Computed values

| Crystal | Space group | Theory | Bulk modulus [GPa] |
|---|---|---|---|
| C4H14F2N2O10P2U2 | P-1 | r²SCAN+rVV10 | 24 |
| HfCoGa5 | P4/mmm | r2SCAN meta-GGA | 122 |
| LaAgIn | P-62m | r2SCAN meta-GGA | 64 |
| Sn3La5Br | P63/mcm | r2SCAN meta-GGA | 54 |
| SrPd2As2 | P4/nmm | r2SCAN meta-GGA | 96 |
| RhRuLa2B2N2 | P-4m2 | r2SCAN meta-GGA | 176 |
| Th6Mn23 | Fm-3m | r2SCAN meta-GGA | 68 |
| MnPtTe4 | C2/m | r²SCAN+rVV10 | 46 |